{"formula": "InNbPt2", "sg": "P4/mmm, tetragonal", "xc": "TPSS", "remark": "doubtful", "Fermi velocity averaged over the Fermi surface [10⁵ m/s]": 4.241}
{"formula": "Cu3Ag", "sg": "I4/mmm, tetragonal", "case": "lattice parameters set to Cu3In values", "xc": "r²SCAN+SOC", "remark": "doubtful", "Fermi velocity averaged over the Fermi surface [10⁵ m/s]": 11.15}
{"formula": "ordered Cd0.5Zn0.5", "sg": "Pm-3m, cubic", "xc": "HSE12s", "remark": "doubtful", "Fermi velocity averaged over the Fermi surface [10⁵ m/s]": 16.63}
{"formula": "DyCsSe2", "sg": "R-3m", "xc": "DFT-PBEsol", "Fermi velocity averaged over the Fermi surface [10⁵ m/s]": 0.433, "spin polarisation in the vicinity of the Fermi level [%]": -99.77, "maximum local spin moment [μ_B]": 4.798}